DFT results

r²SCAN+rVV10+SOC predicts that the (010) surface of YScTe3 in P21/m (6.3 Å film) (remark: doubtful: it includes the strain energy of another functional's geometry) has a surface energy per unit area of 0.77 J m-2.
r²SCAN predicts that GaAl3As3Sb in #38 has a formation energy of -0.46 eV per atom.
r²SCAN predicts that a (010) slab of Cr2O3 in #71 (t_film = 5.8 Å) (remark: not the ground state) has a largest single-site spin moment (m_max) of 2.879 μ_B.
r²SCAN gives the (110) surface of V5Mo in C2/m (11.0 Å film) a mean distance to the closest neighbouring atom of 2.465 angstrom, a film thickness (nucleus to nucleus) of 9.470 angstrom and a shortest interatomic distance of 2.352 angstrom.
HSE predicts that CmCdO2 in #123 (remark: doubtful: the cell and its end members may not have kept one structure) has a CmO–CdO mixing enthalpy (both reference phases in space group Fm-3m) of -45.80 meV/atom.
SOGGA predicts that the (11-20) surface of Ba4SSe3 in R-3m (9.2 Å film) has a calculated energy band gap of 1.92 eV.
SOGGA gives F substituting for C in Ti2AlC MAX phase in P63/mmc (1 in 8) (remark: doubtful: it includes the strain energy of another functional's geometry) a substitution energy E_sub of -1.14 eV.
mBEEF predicts that a (010) slab of YAlN2 in #33 (t_film = 10.5 Å) has a calculated energy band gap of 2.41 eV.
r²SCAN gives a (001) slab of CaPd4Ge2 in #136 (t_film = 3.9 Å) a work function Φ of 4.26 eV.
HSE predicts that a substitutional P impurity at the Sb site (6-fold site) in YPd6Sb4 in #187 (sublattice concentration 1/12) has a near-Fermi-level density of states (DOS, window half-width ≈ 0.4 eV) of 0.324 states/eV per atom.
r²SCAN+SOC predicts that Rb2NaRhBr6 in P-3m1 has a calculated E_g (direct) of 1.884 eV.
r²SCAN+rVV10 gives Ga6AlAs4Sb3 in #1 a calculated width of the largest electronic gap close to E_F of 0.726 eV and a calculated occupied-unoccupied gap of 0.726 eV.
r²SCAN predicts that Cs2PbCl6 in P-3m1 has a formation energy of -1.58 eV per atom.
HSE gives Cu4Ge2SeS5 in #1 a calculated energy band gap of 1.20 eV.
GGA-PBEsol gives SnSiGe2Se8 in #5 a cell volume per atom of 27.6 Å^3/atom.
GGA-PBEsol gives Ta4AlS8 in F-43m a near-Fermi-level density of states (DOS, window half-width ≈ 0.4 eV) of 0.428 states/eV per atom.
r²SCAN predicts that P substituting for S in FrAg3S2 in P-3m1 (1 in 12) has a net spin magnetic moment per cell of 1 μ_B and a largest single-site spin moment (m_max) of 0.274 μ_B.
GGA-PBEsol gives Ta2VFe3 in P63/mmc a lowest zone-center optical phonon frequency (negative if imaginary) of 67.03 cm-1.
r²SCAN+D3(BJ) predicts that a sheet of LaH2I in P-3m1 (1 layer) has an energy of cleavage of 0.24 J m-2.
SevenNet-0 (machine-learned potential) predicts that CaHfO3 in #148 has a formation energy of -3.41 eV per atom. Experimentally, CaHfO3 (Pnma) has a formation enthalpy of -433 kcal/mol (298 K).
GGA-PBEsol predicts that the (10-10) surface of La6RuSn2 in P-62m (21.8 Å film) has a surface energy per unit area of 0.95 J m-2.
rMS-RPBEl predicts that a substitutional In impurity at the Ir site in Cr3Ir in #223 (sublattice concentration 1/8) has a near-Fermi-level density of states (DOS, window half-width ≈ 0.4 eV) of 1.224 states/eV per atom.
GGA-PBEsol predicts that Ba3Sc2ZrO9 in #164 has a formation energy of -3.05 eV per atom.
HSE gives a substitutional As impurity at the P site in ScAgP2O7 in #5 (sublattice concentration 1/6) a calculated width of the largest electronic gap close to E_F of 4.548 eV and a calculated occupied-unoccupied gap of 4.548 eV.